First-principles data

| Crystal | Symmetry | Case | Method | Theoretical band gap by G0W0 to which the spectrum is moved [eV] |
|---|---|---|---|---|
| ordered ZnSe0.75S0.25 | No. 215 | gap: G0W0, wavelength: 589, thickness: 500 | G0W0 from r2SCAN | 2.89 |
| Cs2BaP2O7 | P21/c | gap: G0W0, wavelength: 589, thickness: 500 | G0W0 from r2SCAN | 7.99 |
| La2NBr2F | Ibam | gap: G0W0, wavelength: 589, thickness: 500 | G0W0 from r2SCAN | 4.70 |